{"compound": "cubic CoNi3Si8", "space_group": "Pm-3m", "system": "(1 1 1) facet", "method": "r2SCAN", "remark": "on (111), next to Si", "r²SCAN co-adsorption energy of adjacent H2O fragments [eV]": -0.77}
{"compound": "rhombohedral Zr2Au2N", "space_group": "R-3m", "system": "(0001) facet", "method": "r2SCAN", "remark": "on (0001), O next to Au, H to Au and Zr", "r²SCAN co-adsorption energy of adjacent H2O fragments [eV]": 0.56}